Computed values

a single tin atom on the (111) face of gold was studied in r²SCAN+rVV10, where its energy change when the adatom swaps with a surface atom equals 0.608 eV.
Within GGA-PBEsol, the band of the N-H stretch of weakly hydrogen-bonded NH bonded to two Si (2 modes per cell) at the reacting site before the step N-H* + B2H6 → N-B2H5* + H2 on β-Si₃N₄(0001) functionalized with NH₂ at 6.0/nm² and NH at 6.0/nm² (cell area 1.5 nm²) (remark: such values missed their lab check in r2SCAN+rVV10) is found to have an intensity-weighted band center in the harmonic approximation of 3162 cm-1.
Ge–O bond cleavage in GeH(SiH₃)₂-OH (a cluster model of SiGe) by HF₂⁻ in aqueous solution (associative attack at 1 molar etchant, with 3 more water molecules included explicitly) was studied in ωB97M-V/SMD//B3LYP-D4 (remark: this method missed its lab check; no saddle was found, so a constrained structure stands in for it), where its relative Gibbs energy of TS1 (Ge-F formation, 25 °C, separated reactants taken as zero) equals 43.7 kJ mol⁻¹ and its Gibbs free energy of TS3 (Ge-O bond cleavage) relative to the separated reactants at 25 °C equals 23.0 kJ mol⁻¹.
A P_Si-Ti_Hf pair in zircon-type hafnium silicate (charge -1, spin 1, about Cs symmetry, nucleus: O with 1 Si at 1.61 Å, 1 Hf at 2.13 Å and 1 Ti at 2.22 Å, 2.22 Å from the atom with the most spin) was studied in HSE, where its ¹⁷O hyperfine coupling (A_xx + A_yy + A_zz)/3 equals 3.41 MHz, its ¹⁷O anisotropic HFCC A_aniso (A∥ = A_iso + 2A_aniso) equals 0.23 MHz, its ¹⁷O C_Q equals -2.99 MHz, its asymmetry of the EFG tensor equals 0.68, its atomic spin population (Voronoi partitioning) equals 0.031 electrons and its PAW-sphere s spin population of the atom equals -0.001 electrons.
The band of the antisymmetric Ga-Cl stretch of Cl bonded to Ga (one mode per cell) at the reacting site after the step GaCl3(g) → GaCl2* + Cl* (at two bonded surface atoms (bare Si and bare Si)) on otherwise H-terminated Si(110) (cell area 1.3 nm²) was studied in r²SCAN+rVV10 (remark: the product may have lower forms), where its harmonic normal-mode frequency equals 410 cm-1 and its harmonic frequency of the deuterated isotopologue (D replacing H) equals 410 cm-1.
Within HSE06-D3(BJ)//r²SCAN+rVV10, the reaction H(g) + CH3* → CH2* + H2(g) (abstraction by a radical) at a surface Si atom on 3C-SiC(001) (2×1), H-covered apart from the site (H bonded to a neighbouring Si, A = 1.52 nm² per cell) (remark: r2SCAN+rVV10 missed its lab check on barriers; a lower path may exist) is found to have a TS energy vs. separated reactants of 0.29 eV and a reverse activation barrier measured from the adsorbed final state of 0.54 eV.
A Cl atom (bonded to Mo, and to 2 Rh of the surface; one of 2 alike) of intact adsorbed MoCl5 on bare Rh(111) slab (surface coverage 1.01 nm⁻²) was studied in r²SCAN on r²SCAN+rVV10 geometries (remark: includes a rearrangement of the slab), where its atoms-in-molecules (AIM) charge on Cl in the ground state equals -0.45 e, its atoms-in-molecules (AIM) charge on Cl with the core vacancy present and its charge counted equals -0.02 e and its screening electrons gained by the adsorbate with the core hole (Bader count, which overstates charge transfer) equals 0.70.
A Zn atom (bonded to 4 O; 2.12 Å from the defect) at an O vacancy (charge 0; the missing O was bonded to 4 Zn; nearest metals Zn at 1.6 Å, Zn at 1.8 Å, Zn at 1.9 Å, Zn at 2.1 Å and Zn at 3.5 Å) in amorphous oxide of In and Zn in the atomic ratio 1:3 was studied in r²SCAN (remark: not checked against measurements; a learned potential made the glass; with the core hole its sign may differ), where its Zn 1s binding energy shift without final-state effects, relative to the Zn average in the defect-free film equals 0.49 eV and its change in the atom's initial-state Zn 1s binding energy on introducing the defect equals 0.66 eV.
Within RPBE//rev-vdW-DF2, the reaction CH2CCHCCH* → CH2CCH* + CHC* on Al-terminated NiAl(100) (remark: not checked against measurements) is found to have a Δ_rE for separately adsorbed species of -0.10 eV.
An O atom (bonded to 1 In, 1 Ga and 1 Zn; 2.66 Å from the defect) at an O vacancy with one H 2.4 Å away (charge -1; as H on metal; the missing O was bonded to 2 Ga and 1 Zn; the metals nearest to the vacant site are Zn at 1.4 Å, Ga at 1.4 Å, Ga at 2.0 Å, Zn at 3.4 Å and Zn at 3.7 Å) in non-crystalline InGaZnO₄ formed by cooling at 3 kelvin per picosecond was studied in LAK on r²SCAN geometries (remark: such values missed their lab check; a learned potential made the glass; it may ionize in a larger cell; metals trap two of the electrons, and in HSE06 such forms are almost never as stable as charge +1), where its electric quadrupole coupling constant C_Q of the O-17 nucleus equals 5.07 MHz.
Within r²SCAN, zinc sulfide (F-43m) (under [110] uniaxial tensile stress) is found to have a min. Zn-S distance at max. stress (neighbors defined at zero strain) of 2.3 Å and a length of the longest original Zn–S bond at the stress maximum of 2.60 Å.
Within HSE, a Ge_Al-Mg_Al pair in aluminum nitride (charge +1, spin 1/2, about Cs symmetry, nucleus: N with 4 Al at 1.89 to 1.90 Å, 2.9 Å from the atom with the most spin, mean of 2 alike) is found to have a ¹⁴N A-tensor eigenvalue of smallest magnitude of -0.84 MHz, a ¹⁴N principal hyperfine coupling constant (middle by magnitude) of -0.87 MHz, a largest-magnitude principal value of the ¹⁴N hyperfine tensor of 9.09 MHz and a core polarisation term of the ¹⁴N isotropic HFCC of -3.20 MHz.
Within LAK on r²SCAN+rVV10 geometries, substitutionally doped 2H-WSe₂ (P63/mmc, F on Se, site fraction 6.25%, N_F = 2.0×10²¹ cm⁻³) (3D bulk layered phase, charge-neutral ordered dopants, undoped r2SCAN+rVV10 cell, dopant site with only a mirror plane (m), no spin-orbit) (remark: not checked against measurements; another form is close in energy, and other methods may prefer it) is found to have a theoretical mean energy of the majority-spin in-gap impurity band above the valence band maximum of 0.13 eV, a theoretical bottom of the majority-spin impurity band in the band gap, measured from the valence band maximum of -0.04 eV, a theoretical E_top − E_VBM of the majority-spin in-gap impurity band of 0.27 eV, an in-gap impurity band filling (majority spin) of 100 %, a fraction of the majority-spin in-gap impurity band localized on F of 6 % and a percentage of the dopant-induced majority-spin band in the gap residing on the atoms next to fluorine of 73 %.
A surface Hf atom (bonded to 5 O and 2 F, and to F of the adsorbate; 1.5 Å below the adsorbate-free surface's top heavy atom) beside intact adsorbed MoF6 on fluorinated monoclinic HfO2(001), with 7.6 bridging F per nm² (coverage 0.95 per nm²) was studied in r²SCAN on r²SCAN+rVV10 geometries (remark: one of several forms of this termination; the surface is metastable, as it has a lower form; partly dissociated, with a bond stretched by over 18%; at best metastable, as a reacted form is lower), where its atoms-in-molecules (AIM) charge on Hf in the ground state equals 2.71 e and its atoms-in-molecules (AIM) charge on Hf with the core vacancy present and its charge counted equals 2.89 e.
Within rev-vdW-DF2, SiCl₄(ads) on CoSi₂(111) (Si-term., 6.3 CH₂CHCH₂/nm² preadsorbed) (surface cell area 1.12 nm²) (remark: this method missed its lab check on clean surfaces; the surface itself rearranges; the search may have missed a lower arrangement of the layer) is found to have an adsorption energy (negative values indicate binding) of -0.43 eV and an adsorption energy difference from the bare surface (positive if weaker) of -0.03 eV.
Within ωB97X-D3(BJ), gaseous Y(NMe2)3 (name: tris(dimethylamido)yttrium) is found to have a zero-point vibrational energy of 6.640 eV.